DFT results

LAK on r²SCAN geometries gives a Zn atom (neighbours O at 1.87, 1.89 and 1.90 Å; nearest metal In at 2.99 Å; 2.36 Å from the defect) at an O vacancy holding one H (charge 0; as H on metal; the missing O was bonded to 2 In and 1 Zn; nearest metals In at 1.9 Å, In at 2.2 Å, Zn at 2.4 Å, Ga at 3.4 Å and Ga at 3.6 Å) in InGaZnO4 in the amorphous phase (remark: not checked against measurements; a learned potential made the glass; it may ionize in a larger cell; the isotropic part lacks core polarization; this form is never the stable one in HSE06) an isotropic ⁶⁷Zn hyperfine coupling of 48.9 MHz, a principal ⁶⁷Zn hyperfine value (smallest in size) of 42.0 MHz, a principal ⁶⁷Zn hyperfine value (middle in size) of 45.1 MHz and a principal ⁶⁷Zn hyperfine value (largest in size) of 59.7 MHz.

HSE06 on r²SCAN geometries gives a Zn atom (neighbours O at 1.94, 1.95 and 2.06 Å; nearest metal Zn at 2.85 Å; 1.8 Å from the defect) at an O vacancy (charge +1; the missing O was bonded to 1 In, 1 Ga and 2 Zn; nearest metals Ga at 1.7 Å, Zn at 1.8 Å, Zn at 2.0 Å, In at 2.6 Å and Zn at 3.3 Å) in a-In–Ga–Zn–O with cation ratio In:Ga:Zn = 5:1:6 (remark: not checked against measurements; a learned potential made the glass; the isotropic part lacks core polarization; this form is never the stable one in HSE06) an isotropic ⁶⁷Zn hyperfine coupling of 117 MHz, a principal ⁶⁷Zn hyperfine value (smallest in size) of 108 MHz, a principal ⁶⁷Zn hyperfine value (middle in size) of 110 MHz and a principal ⁶⁷Zn hyperfine value (largest in size) of 132 MHz.

LAK on r²SCAN geometries predicts that a Zn atom (neighbours O at 1.91, 1.92 and 2.10 Å; nearest metal Zn at 2.78 Å; 1.91 Å from the defect) at an O vacancy (charge +1; the missing O was bonded to 1 In and 2 Zn; nearest metals Zn at 1.9 Å, Zn at 1.9 Å, In at 2.1 Å, Zn at 3.3 Å and Zn at 3.4 Å) in amorphous indium-zinc oxide (1:2 In:Zn) (remark: not checked against measurements; a learned potential made the glass; the isotropic part lacks core polarization; this form is never the stable one in HSE06) has an isotropic ⁶⁷Zn hyperfine coupling of 117 MHz, a principal ⁶⁷Zn hyperfine value (smallest in size) of 110 MHz, a principal ⁶⁷Zn hyperfine value (middle in size) of 111 MHz and a principal ⁶⁷Zn hyperfine value (largest in size) of 131 MHz.

HSE06 on r²SCAN geometries predicts that a Zn atom (neighbours O at 1.90, 1.94 and 2.09 Å; H at 1.70 Å; nearest metal In at 3.04 Å; 1.7 Å from the defect) at an O vacancy holding one H (charge 0; as H on metal; the missing O was bonded to 2 In and 1 Zn; nearest metals Zn at 1.8 Å, In at 2.1 Å, In at 2.3 Å, In at 3.4 Å and Zn at 3.4 Å) in a-In–Ga–Zn–O with cation ratio In:Ga:Zn = 2:1:3 (remark: not checked against measurements; a learned potential made the glass; it may ionize in a larger cell; the isotropic part lacks core polarization; this form is never the stable one in HSE06) has an isotropic ⁶⁷Zn hyperfine coupling of 43.2 MHz, a principal ⁶⁷Zn hyperfine value (smallest in size) of 40.4 MHz, a principal ⁶⁷Zn hyperfine value (middle in size) of 41.3 MHz and a principal ⁶⁷Zn hyperfine value (largest in size) of 48.0 MHz.

r2SCAN predicts that a Zn atom (neighbours O at 1.98, 2.00, 2.01 and 2.18 Å; nearest metal Zn at 2.71 Å; 3.96 Å from the defect) at interstitial H (charge 0; as H on metal; nearest metals Zn at 1.7 Å, Zn at 1.7 Å, Ga at 2.9 Å, Zn at 3.0 Å and Zn at 3.1 Å) in amorphous gallium-zinc oxide (1:5 Ga:Zn) (remark: a learned potential made the glass; the structure isn't a minimum in HSE06; the isotropic part lacks core polarization; this form is never the stable one in HSE06) has an isotropic ⁶⁷Zn hyperfine coupling of -6.9 MHz, a principal ⁶⁷Zn hyperfine value (smallest in size) of -5.8 MHz, a principal ⁶⁷Zn hyperfine value (middle in size) of -7.2 MHz and a principal ⁶⁷Zn hyperfine value (largest in size) of -7.8 MHz.

HSE06 on r²SCAN geometries predicts that a Zn atom (neighbours O at 1.91, 1.93 and 1.98 Å; H at 1.80 Å; nearest metal Zn at 2.67 Å; 1.8 Å from the defect) at interstitial H (charge 0; as H on metal; nearest metals Zn at 1.8 Å, Zn at 1.8 Å, Ga at 2.5 Å, Zn at 2.9 Å and Zn at 3.0 Å) in a-In–Ga–Zn–O with cation ratio In:Ga:Zn = 1:1:2 (remark: a learned potential made the glass; the structure isn't a minimum in HSE06; the isotropic part lacks core polarization; this form is never the stable one in HSE06) has an isotropic ⁶⁷Zn hyperfine coupling of -46.3 MHz, a principal ⁶⁷Zn hyperfine value (smallest in size) of -30.0 MHz, a principal ⁶⁷Zn hyperfine value (middle in size) of -49.0 MHz and a principal ⁶⁷Zn hyperfine value (largest in size) of -59.7 MHz.

LAK on r²SCAN geometries predicts that a Zn atom (neighbours O at 1.85, 1.94, 1.96 and 2.06 Å; nearest metal Zn at 2.75 Å; 4.87 Å from the defect) at an O vacancy holding one H (charge 0; as H on metal; the missing O was bonded to 2 Ga and 1 Zn; nearest metals Zn at 1.6 Å, Ga at 1.8 Å, Zn at 3.0 Å, Ga at 3.0 Å and Zn at 3.4 Å) in amorphous gallium-zinc oxide (1:2 Ga:Zn) (remark: not checked against measurements; a learned potential made the glass; the isotropic part lacks core polarization; this form is never the stable one in HSE06) has an isotropic ⁶⁷Zn hyperfine coupling of -6.6 MHz, a principal ⁶⁷Zn hyperfine value (smallest in size) of -6.0 MHz, a principal ⁶⁷Zn hyperfine value (middle in size) of -6.6 MHz and a principal ⁶⁷Zn hyperfine value (largest in size) of -7.2 MHz.

HSE06 on r²SCAN geometries predicts that a Zn atom (neighbours O at 1.93, 1.97, 2.00 and 2.13 Å; nearest metal Zn at 3.00 Å; 4.0 Å from the defect) at interstitial H (charge 0; as H on metal; nearest metals Zn at 1.7 Å, In at 2.1 Å, In at 3.0 Å, In at 3.1 Å and In at 3.2 Å) in amorphous indium-zinc oxide (5:1 In:Zn) (remark: a learned potential made the glass; the structure isn't a minimum in HSE06; the isotropic part lacks core polarization; this form is never the stable one in HSE06) has an isotropic ⁶⁷Zn hyperfine coupling of -8.6 MHz, a principal ⁶⁷Zn hyperfine value (smallest in size) of -3.4 MHz, a principal ⁶⁷Zn hyperfine value (middle in size) of -10.8 MHz and a principal ⁶⁷Zn hyperfine value (largest in size) of -11.5 MHz.

HSE06 on r²SCAN geometries predicts that a Zn atom (neighbours O at 2.07, 2.07, 2.09, 2.11 and 2.22 Å; nearest metal Zn at 2.95 Å; 4.59 Å from the defect) at an O vacancy (charge +1; the missing O was bonded to 3 Ga; nearest metals Ga at 1.9 Å, Ga at 2.1 Å, Ga at 2.4 Å, Ga at 2.8 Å and Zn at 3.1 Å) in amorphous gallium-zinc oxide (2:1 Ga:Zn) (remark: not checked against measurements; a learned potential made the glass; the isotropic part lacks core polarization; this form is never the stable one in HSE06) has an isotropic ⁶⁷Zn hyperfine coupling of 14.7 MHz, a principal ⁶⁷Zn hyperfine value (smallest in size) of 14.1 MHz, a principal ⁶⁷Zn hyperfine value (middle in size) of 14.2 MHz and a principal ⁶⁷Zn hyperfine value (largest in size) of 15.7 MHz.

LAK on r²SCAN geometries gives a Zn atom (neighbours O at 1.92, 1.93, 1.97 and 2.13 Å; nearest metal Zn at 3.09 Å; 2.26 Å from the defect) at interstitial H (charge 0; as H on metal; nearest metals Zn at 1.8 Å, Zn at 2.3 Å, Zn at 2.3 Å, Ga at 2.3 Å and Ga at 2.5 Å) in amorphous In-Ga-Zn oxide (In:Ga:Zn = 4:1:1) (remark: a learned potential made the glass; the structure isn't a minimum in HSE06; the isotropic part lacks core polarization; this form is never the stable one in HSE06) an isotropic ⁶⁷Zn hyperfine coupling of -13.4 MHz, a principal ⁶⁷Zn hyperfine value (smallest in size) of -12.1 MHz, a principal ⁶⁷Zn hyperfine value (middle in size) of -13.7 MHz and a principal ⁶⁷Zn hyperfine value (largest in size) of -14.3 MHz.

HSE06 on r²SCAN geometries gives a Zn atom (neighbours O at 1.91, 1.96, 2.02 and 2.18 Å; H at 1.74 Å; nearest metal Zn at 2.65 Å; 1.74 Å from the defect) at interstitial H (charge 0; as H on metal; nearest metals Zn at 1.7 Å, Zn at 2.2 Å, Zn at 2.6 Å, In at 2.6 Å and Zn at 2.6 Å) in amorphous In-Zn oxide (In:Zn = 1:5) (remark: a learned potential made the glass; the isotropic part lacks core polarization; this form is never the stable one in HSE06) an isotropic ⁶⁷Zn hyperfine coupling of 5.4 MHz, a principal ⁶⁷Zn hyperfine value (smallest in size) of -1.0 MHz, a principal ⁶⁷Zn hyperfine value (middle in size) of -4.9 MHz and a principal ⁶⁷Zn hyperfine value (largest in size) of 22.0 MHz.

HSE06 on r²SCAN geometries gives a Zn atom (neighbours O at 1.90, 1.94, 2.02 and 2.15 Å; nearest metal Zn at 2.78 Å; 1.58 Å from the defect) at an O vacancy (charge +1; the missing O was bonded to 2 Ga and 2 Zn; nearest metals Zn at 1.6 Å, Ga at 1.8 Å, Ga at 2.3 Å, Zn at 2.4 Å and Ga at 3.4 Å) in a-In–Ga–Zn–O with cation ratio In:Ga:Zn = 1:3:2 (remark: not checked against measurements; a learned potential made the glass; the isotropic part lacks core polarization; this form is never the stable one in HSE06) an isotropic ⁶⁷Zn hyperfine coupling of 57.3 MHz, a principal ⁶⁷Zn hyperfine value (smallest in size) of 51.1 MHz, a principal ⁶⁷Zn hyperfine value (middle in size) of 52.8 MHz and a principal ⁶⁷Zn hyperfine value (largest in size) of 67.8 MHz.

LAK on r²SCAN geometries gives a Zn atom (neighbours O at 1.90, 1.90 and 2.07 Å; nearest metal In at 2.89 Å; 2.14 Å from the defect) at an O vacancy (charge +1; the missing O was bonded to 1 In, 1 Ga and 1 Zn; nearest metals In at 1.5 Å, Zn at 2.1 Å, Zn at 2.8 Å, Ga at 3.2 Å and Ga at 3.4 Å) in amorphous In-Ga-Zn oxide (In:Ga:Zn = 4:2:3) (remark: not checked against measurements; a learned potential made the glass; the isotropic part lacks core polarization; this form is never the stable one in HSE06) an isotropic ⁶⁷Zn hyperfine coupling of 45.2 MHz, a principal ⁶⁷Zn hyperfine value (smallest in size) of 38.6 MHz, a principal ⁶⁷Zn hyperfine value (middle in size) of 42.0 MHz and a principal ⁶⁷Zn hyperfine value (largest in size) of 55.1 MHz.

r2SCAN gives a Zn atom (neighbours O at 1.97, 2.01, 2.03 and 2.18 Å; nearest metal Ga at 2.98 Å; 2.59 Å from the defect) at interstitial H (charge 0; as H on metal; nearest metals Ga at 1.9 Å, Zn at 2.6 Å, Ga at 2.7 Å, Ga at 2.8 Å and In at 2.9 Å) in a-In–Ga–Zn–O with cation ratio In:Ga:Zn = 2:1:1 (remark: a learned potential made the glass; the isotropic part lacks core polarization; this form is never the stable one in HSE06) an isotropic ⁶⁷Zn hyperfine coupling of -9.3 MHz, a principal ⁶⁷Zn hyperfine value (smallest in size) of -9.0 MHz, a principal ⁶⁷Zn hyperfine value (middle in size) of -9.3 MHz and a principal ⁶⁷Zn hyperfine value (largest in size) of -9.6 MHz.

HSE06 on r²SCAN geometries gives a Zn atom (neighbours O at 1.91, 1.91 and 1.93 Å; nearest metal Zn at 2.91 Å; 2.23 Å from the defect) at an O vacancy (charge +1; the missing O was bonded to 2 Ga and 1 Zn; nearest metals Ga at 1.8 Å, Zn at 2.2 Å, Ga at 2.9 Å, Zn at 2.9 Å and Ga at 3.2 Å) in amorphous gallium-zinc oxide (1:1 Ga:Zn) (remark: not checked against measurements; a learned potential made the glass; the isotropic part lacks core polarization; this form is never the stable one in HSE06) an isotropic ⁶⁷Zn hyperfine coupling of 31.3 MHz, a principal ⁶⁷Zn hyperfine value (smallest in size) of 26.7 MHz, a principal ⁶⁷Zn hyperfine value (middle in size) of 30.0 MHz and a principal ⁶⁷Zn hyperfine value (largest in size) of 37.1 MHz.

LAK on r²SCAN geometries gives a Zn atom (neighbours O at 1.87, 1.90, 2.11 and 2.37 Å; nearest metal In at 3.15 Å; 1.92 Å from the defect) at an O vacancy (charge +1; the missing O was bonded to 1 In and 3 Zn; nearest metals In at 1.8 Å, Zn at 1.9 Å, Zn at 2.2 Å, Zn at 2.6 Å and Zn at 3.3 Å) in amorphous indium-zinc oxide (1:1 In:Zn) (remark: not checked against measurements; a learned potential made the glass; it may ionize in a larger cell; the isotropic part lacks core polarization; this form is never the stable one in HSE06) an isotropic ⁶⁷Zn hyperfine coupling of 6.0 MHz, a principal ⁶⁷Zn hyperfine value (smallest in size) of 1.0 MHz, a principal ⁶⁷Zn hyperfine value (middle in size) of 3.7 MHz and a principal ⁶⁷Zn hyperfine value (largest in size) of 13.5 MHz.

LAK on r²SCAN geometries gives a Zn atom (neighbours O at 1.93, 1.94 and 2.11 Å; nearest metal In at 3.00 Å; 1.89 Å from the defect) at an O vacancy (charge +1; the missing O was bonded to 2 In, 1 Ga and 1 Zn; nearest metals Ga at 1.8 Å, Zn at 1.9 Å, In at 2.7 Å, In at 2.7 Å and Zn at 3.3 Å) in a-In–Ga–Zn–O with cation ratio In:Ga:Zn = 2:1:2 (remark: not checked against measurements; a learned potential made the glass; the isotropic part lacks core polarization; this form is never the stable one in HSE06) an isotropic ⁶⁷Zn hyperfine coupling of 209 MHz, a principal ⁶⁷Zn hyperfine value (smallest in size) of 199 MHz, a principal ⁶⁷Zn hyperfine value (middle in size) of 200 MHz and a principal ⁶⁷Zn hyperfine value (largest in size) of 226 MHz.

LAK on r²SCAN geometries predicts that a Zn atom (neighbours O at 1.92, 1.94 and 1.97 Å; nearest metal Ga at 3.10 Å; 4.38 Å from the defect) at an O vacancy (charge +1; the missing O was bonded to 3 Ga and 1 Zn; nearest metals Ga at 1.6 Å, Zn at 2.2 Å, Ga at 2.5 Å, Ga at 2.5 Å and Ga at 3.2 Å) in amorphous gallium-zinc oxide (5:1 Ga:Zn) (remark: not checked against measurements; a learned potential made the glass; the isotropic part lacks core polarization; this form is never the stable one in HSE06) has an isotropic ⁶⁷Zn hyperfine coupling of 34.3 MHz, a principal ⁶⁷Zn hyperfine value (smallest in size) of 33.0 MHz, a principal ⁶⁷Zn hyperfine value (middle in size) of 33.7 MHz and a principal ⁶⁷Zn hyperfine value (largest in size) of 36.3 MHz.

r2SCAN gives a Zn atom (neighbours O at 2.04, 2.10, 2.14 and 2.16 Å; H at 1.70 Å; nearest metal Zn at 2.76 Å; 1.7 Å from the defect) at an O vacancy holding one H (charge 0; as H on metal; the missing O was bonded to 2 In and 1 Zn; nearest metals In at 2.0 Å, In at 2.0 Å, Zn at 3.0 Å, Zn at 3.3 Å and In at 3.7 Å) in amorphous indium-zinc oxide (2:1 In:Zn) (remark: not checked against measurements; a learned potential made the glass; it may ionize in a larger cell; the isotropic part lacks core polarization; this form is never the stable one in HSE06) an isotropic ⁶⁷Zn hyperfine coupling of 18.1 MHz, a principal ⁶⁷Zn hyperfine value (smallest in size) of 16.6 MHz, a principal ⁶⁷Zn hyperfine value (middle in size) of 17.0 MHz and a principal ⁶⁷Zn hyperfine value (largest in size) of 20.6 MHz.

HSE06 on r²SCAN geometries predicts that the metal with the most spin at an O vacancy (charge +1) in a-In–Ga–Zn–O with cation ratio In:Ga:Zn = 5:1:3 (remark: not checked against measurements; a learned potential made the glass; the isotropic part lacks core polarization; such forms are almost never the stable ones; most sites may ionize in a larger cell) has an isotropic ⁶⁷Zn hyperfine coupling (mean over 4 sites where that is Zn) of 315 MHz, an isotropic ⁶⁷Zn hyperfine coupling (lowest of 4 sites where that is Zn) of 249 MHz, an isotropic ⁶⁷Zn hyperfine coupling (highest of 4 sites where that is Zn) of 393 MHz and a scatter (1σ) of the isotropic ⁶⁷Zn hyperfine coupling (over 4 sites where that is Zn) of 75 MHz.

HSE06 on r²SCAN geometries predicts that a Zn atom (neighbours O at 1.85, 1.87 and 2.24 Å; nearest metal Zn at 2.67 Å; 2.44 Å from the defect) at an O vacancy (charge +1; the missing O was bonded to 2 In and 2 Zn; nearest metals In at 2.0 Å, Zn at 2.4 Å, In at 2.5 Å, Zn at 2.7 Å and Zn at 2.8 Å) in amorphous indium-zinc oxide (1:3 In:Zn) (remark: not checked against measurements; a learned potential made the glass; it may ionize in a larger cell; the isotropic part lacks core polarization; this form is never the stable one in HSE06) has an isotropic ⁶⁷Zn hyperfine coupling of 51.4 MHz, a principal ⁶⁷Zn hyperfine value (smallest in size) of 44.7 MHz, a principal ⁶⁷Zn hyperfine value (middle in size) of 50.4 MHz and a principal ⁶⁷Zn hyperfine value (largest in size) of 59.2 MHz.

r2SCAN gives a Zn atom (neighbours O at 1.90, 1.96, 2.07 and 2.34 Å; nearest metal Ga at 3.04 Å; 2.32 Å from the defect) at an O vacancy (charge +1; the missing O was bonded to 1 In, 2 Ga and 1 Zn; nearest metals Ga at 1.8 Å, Zn at 2.3 Å, Ga at 2.4 Å, In at 2.5 Å and Ga at 3.6 Å) in a-In–Ga–Zn–O with cation ratio In:Ga:Zn = 1:2:1 (remark: not checked against measurements; a learned potential made the glass; the isotropic part lacks core polarization; this form is never the stable one in HSE06) an isotropic ⁶⁷Zn hyperfine coupling of 24.2 MHz, a principal ⁶⁷Zn hyperfine value (smallest in size) of 21.7 MHz, a principal ⁶⁷Zn hyperfine value (middle in size) of 22.3 MHz and a principal ⁶⁷Zn hyperfine value (largest in size) of 28.8 MHz.

LAK on r²SCAN geometries gives a Zn atom (neighbours O at 1.95, 1.97, 1.98, 2.16 and 2.34 Å; nearest metal Ga at 2.88 Å; 4.8 Å from the defect) at an O vacancy (charge +1; the missing O was bonded to 1 In, 1 Ga and 1 Zn; nearest metals Ga at 2.1 Å, In at 2.1 Å, Zn at 2.5 Å, Zn at 3.2 Å and Ga at 3.4 Å) in amorphous In-Ga-Zn oxide (In:Ga:Zn = 1:3:6) (remark: not checked against measurements; a learned potential made the glass; the isotropic part lacks core polarization; this form is never the stable one in HSE06) an isotropic ⁶⁷Zn hyperfine coupling of 18.2 MHz, a principal ⁶⁷Zn hyperfine value (smallest in size) of 17.6 MHz, a principal ⁶⁷Zn hyperfine value (middle in size) of 17.8 MHz and a principal ⁶⁷Zn hyperfine value (largest in size) of 19.0 MHz.